r²SCAN predicts that monoclinic Hg₂GaC (space group P2₁/c) (remark: with spin-orbit coupling) has an energy above competing phases of 58 meV/atom.
r²SCAN gives orthorhombic KInBi₃P (space group Pnma) (remark: with spin-orbit coupling) an energy above competing phases of 85 meV/atom.
r²SCAN+rVV10 gives triclinic TaRe₅Te₈ (space group P1) (remark: with spin-orbit coupling) an energy above competing phases of 38 meV/atom.
r²SCAN+U gives orthorhombic BiMnGeO₅ (space group Pbam) (remark: with spin-orbit coupling) an energy above competing phases of 31 meV/atom.
r²SCAN+rVV10 gives Li2W4O8I3Br7 (space group P-1) an energy above competing phases of 30 meV/atom.
r²SCAN+rVV10 gives triclinic GaAl(H₂S)BrCl₅·H₂O (space group P1) an energy above competing phases of -3 meV/atom.
r²SCAN gives monoclinic Se₂S (space group P2₁/c) an energy above competing phases of 35 meV/atom.
r²SCAN gives orthorhombic WRuP (space group Pnma) (remark: with spin-orbit coupling) an energy above competing phases of 75 meV/atom.
r²SCAN predicts that tetragonal MnRuAl₃ (space group I4mm) has an energy above competing phases of 93 meV/atom and a states at Fermi level of 0.38 per eV per atom.
r²SCAN+rVV10 predicts that cubic GeTe (space group Fm3̄m) (remark: with spin-orbit coupling) has an energy above competing phases of 52 meV/atom.
r²SCAN+rVV10 gives monoclinic Li₃ScTiV₃Co₅Ge₅ (space group Cm) an energy above competing phases of 44 meV/atom.
r²SCAN predicts that trigonal Re₂SiO₆ (space group P3̄1m) (remark: with spin-orbit coupling) has an energy above competing phases of 84 meV/atom.
HSE06 gives MnAl3Sb3Se (space group R3m) an energy above competing phases of 26 meV/atom.
r²SCAN+rVV10 gives orthorhombic Sc₂PoS₂ (space group Immm) (remark: with spin-orbit coupling) an energy above competing phases of 43 meV/atom.
r²SCAN predicts that beta-WB (space group Cmcm) has an energy above competing phases of 15 meV/atom and a states at Fermi level of 0.38 per eV per atom.
r²SCAN predicts that tetragonal CsAu₃In₄ (space group P4/mmm) (remark: with spin-orbit coupling) has an energy above competing phases of 52 meV/atom.
r²SCAN gives vacancy-ordered double perovskite Cs₂SnCl₆ an energy above competing phases of -85 meV/atom.
r²SCAN predicts that tetragonal Zr₂FeNiSb₂ (space group I4̄2d) has an energy above competing phases of -36 meV/atom.
r²SCAN predicts that monoclinic Ac₂BeO₄ (space group P2₁/c) has an energy above competing phases of 3 meV/atom.
r²SCAN+rVV10 gives hexagonal HgWSe₂ (space group P6̄m2) (remark: with spin-orbit coupling) an energy above competing phases of 39 meV/atom.
r²SCAN gives monoclinic Zr₃Nb₂WC₆ (space group C2/m) (remark: with spin-orbit coupling) an energy above competing phases of 42 meV/atom.
r²SCAN+D4 gives rhombohedral PtAu₄H (space group R3̄m) an energy above competing phases of 28 meV/atom.
r²SCAN+rVV10 gives MgCdSe4 (space group R-3) an energy above competing phases of 11 meV/atom.
r²SCAN predicts that cubic KTaSb₂O₆ (space group Pa3̄) has an energy above competing phases of 49 meV/atom.